According to AM05, Ta$_{4}$Nb$_{2}$C$_{3}$ (space group P31m, #157) has a heat of formation of -0.6 eV atom⁻¹.

According to HISS, Ca$_{2}$Au (space group Cmce, #64) (uniaxially strained by -0.5% along [100]) has a cell volume per atom of 35 A^3/atom.

At the PBEsol level, CsKSe (space group P4/nmm, #129) shows a single-crystal elastic constant C13 of 12.85 GPa, a single-crystal elastic constant C33 of 28.13 GPa, a single-crystal elastic constant C44 of 5.97 GPa, a Poisson's ratio (Hill) of 0.308, a polycrystalline longitudinal sound velocity of 2.642 km/s and a transverse elastic wave velocity in the polycrystal of 1.390 km/s.

According to OFR2, NiCuIn$_{4}$ (space group P4/mmm, #123) has a cell volume per atom of 20 A^3/atom.

At the MACE-MPA-0 (machine-learned potential) level, LaC8 (space group P6/mmm) shows a lowest optical phonon frequency at Γ (imaginary shown as negative) of 108.0 cm⁻¹.

At the LDA level, Y$_{2}$PdAl$_{6}$ (space group P-3m1, #164) shows a near-Fermi-level density of states (DOS, window half-width ≈ 0.2 eV) of 0.479 states/eV per atom.

According to HSE06, CrAu$_{4}$ (space group C2/m, #12) has a calculated energy gap of 0.0 eV.

At the PET-OMat-S (machine-learned potential) level, Zr2AuGa (space group I4/mmm) shows a B$_{0}$ of 117 GPa.

In the lab, unstrained SiC (cubic, F-43m) shows a smallest direct gap of 6.0 eV (300 K). At the LDA level, 4H-SiC (-3.6% biaxial (0001) strain at constant perpendicular cell length) shows a calculated lowest direct bandgap of 3.163 eV.

According to PET-OMat-S (machine-learned potential), InGaAlP3 (space group Pmm2) (remark: without LO-TO splitting) has an ω$_{max}$(Γ) of 429 cm⁻¹.

At the PBEsol level, CsSbO$_{2}$ (space group C2/c, #15) (remark: without LO-TO splitting) shows an ω$_{max}$(Γ) of 610 cm⁻¹.

At the r2SCAN+D3(BJ) level, MgCd$_{4}$Te$_{3}$S$_{2}$ (space group Cm, #8) (remark: doubtful: it includes the strain energy of another functional's geometry) shows a heat of formation of -0.7 eV atom⁻¹.